At the HSE06 level, Cs2AgAuCl2F4 [Fmmm] (remark: doubtful: two programs disagree under PBEsol) shows an avg. NN distance (F) of 2.033 Å and an avg. NN distance (Cl) of 2.295 Å.